compound; symmetry; measured; method; remark; formation energy per atom [eV atom⁻¹]
KBaTi2O6; Pmm2; -; HSE06; doubtful: it includes the strain energy of another functional's geometry; -2.7
CsIO₄; F-43m; -; SevenNet-l3i5 (machine-learned potential); -; -0.7
AsNbP; C2/m; -; SOGGA; -; -0.7
Sc2Pb; P63/mmc; -; r2SCAN; -; -0.5
Ruddlesden-Popper Fe₂O₆Sr₃; -; formation enthalpy = -684.6 kcal/mol (298 K); PBEsol; not the ground state; -2.2
Ca₄ClSbTe₂; I4/mmm; -; r²SCAN+D4; doubtful: it includes the strain energy of another functional's geometry; -1.8
Hg₂S₂Se₂Si; P1; -; MACE-MPA-0 (machine-learned potential); -; -0.3
half-Heusler CdLiP; F-43m; -; PET-OMAD-S (machine-learned potential); -; -0.5
Ag₃F₇Ti; Cm; -; HSE06; -; -2.2
Ta₃Te; Pm-3n; -; LDA; -; 0.0
CuGaIrPd; F-43m; -; SOGGA; -; -0.3
Ta3Ni; P4/mmm; -; HSE06; -; 0.0
Cl₆CsLiTe; P312; -; r2SCAN; -; -1.4
AgCaGaY; F-43m; -; r²SCAN+rVV10; -; -0.5
HfSiTa; Fmmm; -; r2SCAN; -; -0.7
chalcopyrite As₂SiZn; -; formation enthalpy = -92.9 kJ/mol; r2SCAN; -; -0.3
HfSSe₅TiZr; P1; -; optB88-vdW; -; -1.4
AuNa₃Te₂; R-3c; -; BLYP; doubtful: it includes the strain energy of another functional's geometry; -0.9
LaMnGe; P4/nmm; -; TM; -; -0.5
Co₂Ga₂La; I4/mmm; -; WC; doubtful: it includes the strain energy of another functional's geometry; -0.4
Cs2AlVTe4; C2; -; r²SCAN+rVV10; -; -0.9
Ce₂CoFe₃P₄; C222; -; PBEsol; -; -1.1
CdInO₄Sc; Imma; -; r2SCAN; -; -2.4
HgNa₂SSe₃Sn; Cm; -; PBEsol; -; -0.6
ordered In₀.₆Ga₀.₂Al₀.₂P; R3m; -; vdW-DF; doubtful: it includes the strain energy of another functional's geometry; -0.3
AlAsO4; I41/amd; AlAsO4 (P3121): formation enthalpy = -1431.1 kJ/mol (298.15 K); MS0; -; -1.9
RuCoNi2Si8; P4/mmm; -; mBEEF; -; -0.3
Ir₃V; P6₃/mmc; -; HSE06; doubtful: it includes the strain energy of another functional's geometry; -0.6
Sr2ScO4; I4/mmm; -; HSE06; -; -2.7
TaV3C2N2; P3m1; -; PBEsol; -; -0.7
AlAu₃GaSb₅; R3m; -; PBEsol; -; 0.1
AlGa₄Sb₆Tl; P3m1; -; PET-OMAD-S (machine-learned potential); -; -0.1